Calculated properties

formula & space group & system & theory & remark & result \\
\hline
bare α-Al2O3(0001) & - & reaction AlCl3(NMe3)* + NMe3(g) → AlCl3(NMe3)2* at a top Al atom (originally bonded to 3 O), 1.37 nm² cell & r2SCAN+rVV10 & not checked against measurements; a state may be metastable & ligand uptake energy (negative = exothermic) -0.30 eV \\
monoclinic HfO2 & P2_1/c & substitutional carbon on the oxygen site adjacent to substitutional lutetium on the hafnium site, charge 0, spin 1/2, on the O site with 3 Hf at a mean 2.08 Å, about C1 symmetry, nucleus: C with 1 O at 1.47 Å and 2 Hf at 2.14 to 2.22 Å, part of the defect and with the most spin & PBEsol on HSE06 geometries & - & ¹³C isotropic hyperfine parameter a_iso 62.7 MHz; dipolar ¹³C hyperfine coupling constant T (A∥ = a_iso + 2T) 58.5 MHz; integrated spin magnetization in the atom's Voronoi volume 0.660 electrons \\